Cu3PSe3S (Pmn21) by r2SCAN → crystallographic density Dx 5.21 g/cc, decomposition energy ΔEd (compound minus competing phases) -2 meV/atom, cohesive energy of the solid 3.45 eV/atom
K4WO5 (I4) by r2SCAN → crystallographic density Dx 3.98 g/cc, decomposition energy ΔEd (compound minus competing phases) 16 meV/atom, cohesive energy of the solid 4.67 eV/atom
Cs16Li16Co7O29(BO3) (P1) by r2SCAN+U → crystallographic density Dx 4.41 g/cc
YNi3Zn9 (C2/m) by r2SCAN → crystallographic density Dx 7.77 g/cc, cohesive energy of the solid 2.70 eV/atom, N(EF) 0.43 per eV per atom
GdIn17Se9S9 (P3m1) by r2SCAN+rVV10 → crystallographic density Dx 4.52 g/cc, decomposition energy ΔEd (compound minus competing phases) 198 meV/atom, cohesive energy of the solid 3.40 eV/atom
Pd5Be4P (R-3m) by r2SCAN → crystallographic density Dx 8.41 g/cc, decomposition energy ΔEd (compound minus competing phases) 136 meV/atom, cohesive energy of the solid 4.33 eV/atom, N(EF) 0.33 per eV per atom
Nb18Mo2O51 (C2/m) by PBEsol → crystallographic density Dx 4.39 g/cc, decomposition energy ΔEd (compound minus competing phases) 55 meV/atom, N(EF) 0.10 per eV per atom
W9PbAs2 (P4/mmm) by r2SCAN → crystallographic density Dx 16.21 g/cc, cohesive energy of the solid 6.64 eV/atom, N(EF) 0.432 per eV per atom
gamma-Nb4N3 (I4/mmm) by r2SCAN → crystallographic density Dx 8.25 g/cc, decomposition energy ΔEd (compound minus competing phases) 79 meV/atom, cohesive energy of the solid 6.85 eV/atom, N(EF) 0.35 per eV per atom; vs measured: NbN0.75 (alloy, tetragonal, I4/mmm): density = 8.32 g/cm³ (300 K, 42.9 at.% N)
NiHf3O8 (P1) by r2SCAN → crystallographic density Dx 9.19 g/cc, cohesive energy of the solid 6.83 eV/atom
NaNd2FeO6 (Cm) by r2SCAN+U → crystallographic density Dx 5.06 g/cc, decomposition energy ΔEd (compound minus competing phases) 269 meV/atom
Sr2GeNbO6 (Fm-3m) by r2SCAN → crystallographic density Dx 5.96 g/cc, decomposition energy ΔEd (compound minus competing phases) 140 meV/atom, cohesive energy of the solid 5.83 eV/atom